Computed values

At the PBEsol level, the band of the O-H stretch of hydrogen-bonded OH bonded to Si (the higher in wavenumber of 2 such; one mode per cell) at the reacting site after the step O-SiMe3* + SiH2(NEt2)2 → O-SiH2(NEt2)* + SiMe3(NEt2) (earlier: SiMe3(NMe2) binds at O-H and loses NMe2 as HNMe2) on (101) surface of α-cristobalite SiO2 with 4.9 Q³ silanols/nm² (cell covering 1.6 square nanometres) (remark: not checked against measurements; the product may have lower forms; rough, from few k-points) shows an infrared band strength per cell, summed over the two in-plane axes of 1100 km/mol. At the HISS level, an O vacancy near the interface of HfO2 on Ge(001) (1.1 Å into the amorphous HfO2 from interface 2, the lower (001) face of Ge against HfO2, at a site bonded to 1 Ge + 1 Hf) (remark: one site in one model; one charge is only metastable; includes a wider rearrangement of the stack; a nearby site is lower; a lower state of another sort isn't counted; not converged with the cell's size; the same calculation in HSE06 missed its lab check) shows a 0/-1 trap level above the germanium valence band edge of 2.13 eV and a 0/-2 trap level above the germanium valence band edge of 1.93 eV. According to r²SCAN, an H atom (neighbours Zn at 1.62 Å (which has 3 O), Zn at 1.66 Å (3 O), Zn at 2.02 Å (4 O); nearest O at 2.37 and 2.42 Å) at interstitial H (charge -1; as H on metal; nearest metals Zn at 1.6 Å, Zn at 1.7 Å, Zn at 2.0 Å, Zn at 2.6 Å and Zn at 3.4 Å) in amorphous In-Zn-O with In:Zn = 1:3 (remark: such values missed their lab check, which had only other elements; a learned potential made the glass; usually not the lowest form at this charge; the sign means little, as η is near 1) has a ²H C_Q of 0.058 MHz and an EFG asymmetry parameter η of 0.94. According to HSE06, substitutional Au complexed with a vanadium interstitial in diamond cubic Si in Fd-3m, cubic (charge +2, spin 1, about C2v symmetry, nucleus: Si with 4 Si at 2.34 to 2.42 Å and 1 V at 2.47 Å, 2.47 Å from the atom with the most spin, mean of 2 alike) (remark: rough, as it's sensitive to the k-mesh; the isotropic part lacks core polarization) has a ²⁹Si Fermi contact term of 24.7 MHz and a b(²⁹Si) (A∥ = a + 2b) of 0.81 MHz. At the r2SCAN+rVV10 level, one H2 molecule on free-standing pristine monolayer 1H-MoS2 (remark: r2SCAN+rVV10 missed its lab check on the few such cases measured; one such state, which may not be the lowest) shows a dissociative adsorption energy E_ads,diss, referenced to the gas-phase molecule of 2.86 eV. According to HSE06, La_{Hf}-Mg_{Hf} in ordered Hf0.5Zr0.5O2 in Pc, monoclinic (polar orthorhombic phase, Hf and Zr in alternate (001) planes, charge 0, spin 1/2, about C1 symmetry, nucleus: La with 8 O at 2.20 to 2.98 Å, part of the defect, 4.46 Å from the atom with the most spin) (remark: a lower, rearranged state exists) has an integrated spin magnetization in the atom's Voronoi volume of 0.000 electrons. According to HSE06, Pb_{Zr} in monoclinic ZrO2 in P2_1/c, monoclinic (total magnetization (μB): 1 for q = -1, 0 for q = -2) (remark: one charge is never the lowest (negative U); the host also self-traps holes; such barriers missed their lab check, and real ones can be far lower) has a classical activation energy for hole capture at charge -2, from the CC diagram of 1.14 eV and a Marcus barrier for valence-band hole capture by the -2 charge state of 0.87 eV. According to PBEsol on HSE06 geometries, Mn on Ga's site next to P on N's site in wurtzite GaN in P63mc (charge 0, spin 2, about C3v symmetry, nucleus: Ga with 4 N at 1.94 to 2.01 Å, 4.65 Å from the atom with the most spin) (remark: the isotropic part lacks core polarization) has a gallium-69 contact hyperfine constant of 2.76 MHz and a Ga-69 dipolar hyperfine constant A_dip (A∥ = A_iso + 2A_dip) of 0.20 MHz. According to r²SCAN, the Mn-N pair (Mn on Ru's site and interstitial N) in Ru in P63/mmc (96-site supercell) (remark: not checked against measurements; the functionals find different magnetic states; only an order of magnitude, with no vibrational entropy) has a log10 of the equilibrium association constant K = [XY]/([X][Y]) in dilute solution at 100 °C (pair and free-solute concentrations per host atom) of 8.3 and a log10 of the equilibrium association constant K = [XY]/([X][Y]) in dilute solution at 400 °C (pair and free-solute concentrations per host atom) of 4.9. At the r2SCAN+rVV10 level, the reaction SiMe3* → SiMe2* + Me* (further dissociation; following SiMe3(NMe2) → SiMe3* + NMe2*; the grafted Si is bonded to one Rh of the surface) on clean rhodium (111) surface (cell cross-section 0.99 nm² parallel to the surface) (remark: r2SCAN+rVV10's magnetism here may be an artefact) shows an E_ZPE(TS) − E_ZPE(initial state) of -0.02 eV and a zero-point energy correction to the reaction energy of -0.03 eV. At the r2SCAN+rVV10 level, an O atom (in MoO2; bonded to Mo) of the adsorbed product of the step O-H* + O-MoO2Cl* → (O)2MoO2* + HCl (earlier: MoO2Cl2 binds at O-H and loses Cl as HCl) on hydroxylated m-HfO2(-111) slab with 2.3 singly coordinated and 2.3 bridge-bonded OH groups per nm² of surface (surface concentration Γ = 0.76 nm⁻²) (remark: the product may have lower forms) shows a r(O-Mo) of 1.68 angstrom and a vertical distance above the highest heavy atom of the adsorbate-free surface of 2.4 angstrom. At the HSE06 on r2SCAN geometries level, a Ga atom (bonded to 4 O at 1.82 to 1.86 Å) (the highest in coupling of 3 such) in InGaZnO4 (amorphous, quench rate = 3 K/ps) (melt-quench model no. 6, without defects) (remark: such values missed their lab check; a learned potential made the glass; the sign means little, as η is near 1) shows a ⁷¹Ga QCC (C_Q) of 7.3 MHz. According to PBEsol, substitution of Si by W at the coherent interface formed by C54 TiSi2(001) and the O-terminated (0001) surface of α-quartz SiO2 (a single solute atom per 0.59 nm², 1:1 in-plane cell ratio, misoriented by 0.1°, SiO2 strained -2.9%/-3.4%, shortest axis taken as a and longest as c) (remark: the same calculation in r2SCAN missed its lab check; an idealized interface, with no sites tried inside the SiO2; may depend strongly on the coverage; the conductor would break within itself first; the fracture surfaces are metastable; the bare oxygen-rich face may have a lower form) has an effect of solute on work of separation, per solute atom, Rice-Wang (positive = cohesion-enhancing, negative = embrittling), TiSi2-side fracture surface carrying the solute of -0.60 eV. According to HSE06 ΔSCF on r2SCAN+rVV10 geometries, a surface Al atom (bonded to 5 O; 1.4 Å below the adsorbate-free surface's top heavy atom) beside intact adsorbed NbCl5 on α-Al2O3 (0001) (hydroxylated, bridging OH: 15.3 nm⁻²) (surface concentration Γ = 0.73 nm⁻²) (remark: its lab check passed, but had no case like this; its calibration, in a metal, may not carry over; a bond of the surface opens) has a binding energy Eb of the aluminum 2p3/2 level with respect to the vacuum level of the surface without adsorbates (calibrated to one measured line) of 77.89 eV. At the r²SCAN level, an O atom (bonded to 3 In and 1 Zn; 3.87 Å from the defect) at an O vacancy holding one H (charge +1; as H on metal; the missing O was bonded to 1 In and 2 Zn; nearest metals Zn at 1.9 Å, Zn at 2.0 Å, In at 2.1 Å, In at 3.3 Å and Ga at 3.4 Å) in amorphous In-Ga-Zn oxide (In:Ga:Zn = 3:1:2) (remark: not checked against measurements; a learned potential made the glass; without the cell's charged background, about 0.2 eV higher per unit of positive charge; with the core hole its sign may differ) shows a ΔEB(O 1s, initial state) with respect to the pristine-film O average of -0.36 eV and a change in the atom's initial-state O 1s binding energy on introducing the defect of 0.03 eV. According to optB86b-vdW, 2L H-WTe2 (parallel, AbA BcB → AbA CaC sliding) (stacking sequence read from the bottom up, capital letters denote anions) (remark: not checked against measurements) has an in-plane lattice parameter a constrained to the monolayer value of 3.527 angstrom, a change in the electrostatic potential discontinuity, top-side minus bottom-side vacuum of 108.8 mV, a switchable vertical polarization in 2D (half the absolute difference in areal dipole density between the two states) of 0.482 pC/m, a 2D elastic stiffness constant C11 of the monolayer of 94.8 N/m and a 2D elastic stiffness constant C12 of the monolayer of 15.5 N/m.